Q: What does B3LYP give for rock-salt LiF?
A: The high-frequency dielectric constant is 1.96.
In experiments on it, the electronic permittivity is 1.92 (square of refractive index).

Task: estimate the HSE06+D3 result for K2Mo3O10 (space group #15).
Answer: high-frequency dielectric constant 3.05

Task: estimate the HSE06+D3 result for pyrite FeS2.
Answer: high-frequency dielectric constant 9.89
When it is measured, the electronic permittivity is 21.32 (infrared reflectivity oscillator fit).

Task: estimate the PBE0 result for tetragonal KN3 (space group I4/mcm).
Answer: high-frequency dielectric constant 2.39
As measured, it has an electronic permittivity of 2.3.

Q: What does r2SCAN meta-GGA give for double perovskite Sr2InNbO6 (space group #14)?
A: The high-frequency dielectric constant is 4.31.

Q: What does DFT (PBEsol) give for cubic BaF2 (space group #225)?
A: The high-frequency dielectric constant is 2.42.
As measured, it has an electronic permittivity of 2.16.

Task: estimate the r2SCAN meta-GGA result for beryllonite (NaBePO4).
Answer: high-frequency dielectric constant 2.43

Q: What does DFT (PBEsol) give for YIG (Y3Fe5O12) (DFT+U geometry obtained with the r2SCAN functional) (remark: on the structure from r²SCAN+U)?
A: The high-frequency dielectric constant is 9.98.
When Y3Fe5O12 (Ia-3d) is measured, the electronic permittivity is 5 (garnet, approximate value).